DFT results

We ran DD-RSH-CAM on the Na_{W} defect in 2H-WS2 (P63/mmc) and found that its transition level above valence band (0/-1) is 0.23 eV, its transition level below conduction band (0/-1) is 1.39 eV, its transition level above valence band (-1/-2) is 1.00 eV and its transition level below conduction band (-1/-2) is 0.62 eV. When a single gas-phase pair of neutral He and O atoms (lowest electronic state found, relative to the separate atoms) is calculated with scalar-relativistic CCSD(T) (remark: not checked against measurements), the interaction energy (0.6 Å apart) is 17.56 eV, the interaction energy (0.7 Å apart) is 9.043 eV, the interaction energy (0.8 Å apart) is 5.287 eV, the interaction energy (0.9 Å apart) is 3.666 eV, the interaction energy (1 Å apart) is 2.975 eV and the interaction energy (1.1 Å apart) is 2.685 eV. We ran ωB97M(2) with measured sublimation enthalpies and rev-vdW-DF2's formation energy of the solid on the reaction Mo(N(CH3)2)4(g) + 2 SiH3CH3(g) → MoSi2(s) + 2 HN(CH3)2(g) + 2 CH3NCH2(g) + 2 H2(g) + 2 CH4(g) (remark: the same calculation in ωB97M-V missed its lab check) and found that its reaction enthalpy at 298 K is -2.00 eV. We ran RPBE//rev-vdW-DF2 on the elementary step CHCHCHCHCHO* + * → CHCHCCHCHO* + H* on Ru(0001) (remark: not checked against measurements) and found that its reaction energy (each species adsorbed separately) is -0.28 eV. When the reaction O-H* + HfCp(NMe2)3 → O-Hf(C5H5)(NMe2)2* + HNMe2 (HfCp(NMe2)3 = (cyclopentadienyl)tris(dimethylamido)hafnium) at a full inhibitor layer of pivalic acid (bound by tBuCOOH + OH* → C5H9O2* + H2O; 2.8 per nm²) on non-crystalline SiO2 with 4.1 surface OH groups per square nanometer (1.45 nm² cell) is calculated with rev-vdW-DF2//r2SCAN+rVV10 (remark: not checked against measurements; a spectator ligand has slipped on or left its metal; one patch of a glass that a learned potential made; the slab has a lower form), the transition-state energy (relative to the separated reactants) is 0.69 eV, the activation barrier (from the adsorbed state) is 1.52 eV, the shift of the transition-state energy by the inhibitor (inhibited less uninhibited surface, each at its best site) is 2.15 eV, the reaction energy (from the separated reactants to the adsorbed products) is 0.56 eV and the reaction energy (from the separated reactants to the separated products) is 0.20 eV. When gaseous CHCl3 (name: trichloromethane) is calculated with binary-encounter-Bethe (BEB) theory on Hartree-Fock orbitals with an ωB97M-V threshold (remark: not checked against measurements), the total electron-impact ionization cross section at 12 eV is 0.0634 Å², the total electron-impact ionization cross section at 15 eV is 1.16 Å², the total electron-impact ionization cross section at 20 eV is 3.67 Å², the total electron-impact ionization cross section at 30 eV is 7.33 Å², the total electron-impact ionization cross section at 50 eV is 10.4 Å² and the total electron-impact ionization cross section at 70 eV is 11.0 Å². When P42/nmc-phase ZrO2 whose cation sites are 12.5% Ga and whose anion sites are 6.25% F (stress-free, one quasi-random Zr28Ga4O60F4 cell) is calculated with LDA (remark: the same calculation in r2SCAN+rVV10 missed its lab check), the energy relative to the polar Pca21 phase is -19.5 meV per formula unit. We ran HSE06 on r2SCAN geometries on an O atom (bonded to 4 Ga at 1.84 to 2.28 Å) in a-InGaZnO (In:Ga:Zn = 1:4:1) (defect-free, quenched sample 1) (remark: such values missed their lab check; a learned potential made the glass) and found that its quadrupole coupling C_Q of ¹⁷O is 4.43 MHz. When an ordered monolayer of the phosphonic acid C6H6F9O3P (R-PO(OH)2 → RPO3H* + ½ H2, R = 1H,1H,2H,2H-perfluorohexyl) on clean Mo(110) single-crystal surface (3.58 molecules per nm², 1 per cell) is calculated with BEEF-vdW on rev-vdW-DF2 geometries (remark: not checked against measurements), the reaction energy per molecule (from the uncoated surface and the gas, negative if favourable) is -2.78 eV and the work function of the uncoated surface is 4.79 eV. We ran optB88-vdW//r2SCAN+rVV10 on bis(ethylcyclopentadienyl)ruthenium adsorbed on a full inhibitor layer of hexanethiol (bound by HexSH → C6H13S* + ½ H2; 5.6 per nm²), less one molecule per cell, on bare TiN(100) surface (1.78 nm² cell) (remark: not checked against measurements) and found that its molecular adsorption energy (negative if bound) is -0.89 eV. We ran r2SCAN+rVV10 on AlN with 16.7% cation-site La doping in the layered-hexagonal (h-BN-type) phase, layers held planar (clamped to the wurtzite phase's (0001) plane at +2% biaxial strain, one quasi-random Al40La8N48 cell) (remark: not checked against measurements) and found that its energy relative to the wurtzite film is 351.6 meV per formula unit. We ran CCSD(T)//ωB97X-D3(BJ) on dissociative ionization of gas-phase MoHF3 by electron impact to give MoHF2⁺ + F + 2e⁻ (remark: not checked against measurements) and found that its thermochemical threshold energy at 0 K is 14.18 eV.